SnTeO4 in Cmmm
functional: MACE-MPA-0+D3(BJ) (machine-learned potential)
remark: without LO-TO splitting
highest zone-center phonon frequency: 606 cm-1

ordered Si0.5Sn0.5 in P3m1
functional: r2SCAN+rVV10
density of states within about 0.2 eV of the Fermi level: 0.138 states/eV per atom

Si4Ge5C in R3m
functional: r2SCAN
density of states within about 0.2 eV of the Fermi level: 0.048 states/eV per atom

InP3O9 in Cc, +1.6% (001) biaxial strain
functional: r2SCAN
remark: doubtful
hole mass (harmonic mean over directions): 7.248 m_e